DFT results

We ran PBEsol+U on the (11-20) facet of rhombohedral F6 Ni1 Pd1 (R-3) (4.9 Å film) and found that its ionization potential (IP) is 8.28 eV.
We ran HSE on the (010) facet of orthorhombic In1 N3 Sc1 Y1 (Pmmn) (4.7 Å film) and found that its ionization potential (IP) is 4.27 eV.
When the (111) facet of cubic Ca2 H6 Ru1 (Fm-3m) (8.2 Å film) is calculated with HSE12s, the ionization potential (IP) is 4.88 eV.
We ran HISS on a free-standing 2D crystal of Mo1 S2 Te2 W1 (remark: doubtful) and found that its ionization potential (IP) is 4.87 eV.
When the (11-20) surface of CdAl4As4Se (R3m) (4.0 Å film) is calculated with N12-SX, the ionization potential (IP) is 6.00 eV.
When the (010) facet of monoclinic Cs2 Hg2 Sn1 Te4 (C2/m) (7.0 Å film) is calculated with WC, the ionization potential (IP) is 3.74 eV.
We ran HSE12s on the (110) surface of GaTaO4 (C2/m) (10.8 Å film) and found that its ionization potential (IP) is 8.34 eV.
When the (11-20) facet of hexagonal Cu1 P1 Sr1 (P-6m2) (14.1 Å film) is calculated with HSE, the ionization potential (IP) is 3.16 eV.
When the (11-20) facet of hexagonal Mg1 Pb1 S1 Se1 (P-6m2) (3.9 Å film) is calculated with r²SCAN, the ionization potential (IP) is 5.60 eV.
We ran HSE12 on a free-standing 2D crystal of Hf2 Pt1 Se10 Sn2 and found that its ionization potential (IP) is 6.47 eV.
When the (100) surface of Ca2MoO5 (C2) (4.3 Å film) is calculated with r²SCAN, the ionization potential (IP) is 5.09 eV.
When a free-standing 2D crystal of monoclinic S6 Ti1 Zr2 (C2/m) (1 layer) is calculated with DFT-LDA, the ionization potential (IP) is 6.39 eV.
We ran HSEsol on the (11-20) surface of MgAgCl3 (R-3) (13.0 Å film) and found that its ionization potential (IP) is 7.98 eV.
When the (100) facet of orthorhombic Cd1 Pb4 S5 (Immm) (8.2 Å film) is calculated with r²SCAN (remark: doubtful: the cells may differ in a second way, such as a distortion that only some of them made, so their differences needn't come from the stated change), the ionization potential (IP) is 4.89 eV.
When the (010) facet of orthorhombic Ag3 Au1 S2 (Ibam) (19.0 Å film) is calculated with r²SCAN+D3(BJ)-ATM, the ionization potential (IP) is 4.94 eV.
We ran SG4 on the (010) facet of orthorhombic Ge2 Hf1 O8 Sn1 (Imm2) (9.9 Å film) and found that its ionization potential (IP) is 6.90 eV.